Calculated properties

r²SCAN+rVV10 gives zirconium titanium telluride (ZrTi2Te4) (space group C2/m, no. 12) a bulk elastic modulus of 56 GPa.
r2SCAN gives Dy2ZrS5 (space group Pnma) a bulk elastic modulus of 92 GPa.
r2SCAN gives Sr2In3Al (space group P3m1) a bulk elastic modulus of 41 GPa.
r2SCAN predicts that SrBaGeO4 (space group P212121, no. 19) has a bulk elastic modulus of 79 GPa.
r2SCAN predicts that lanthanum rhodium tin arsenide (La2Rh4SnAs3) (space group P-4m2, no. 115) has a bulk elastic modulus of 136 GPa.
r2SCAN gives thorium iridium silicide (ThIrSi3) (space group I4mm, no. 107) a bulk elastic modulus of 147 GPa.
r2SCAN gives the Mg-Pd-Zn-Ga compound MgPd2Zn2Ga2 (space group R-3m, no. 166) a bulk elastic modulus of 103 GPa.
r2SCAN predicts that barium palladium zinc silicide (Ba2Pd6ZnSi) (space group R-3m, no. 166) has a bulk elastic modulus of 88 GPa.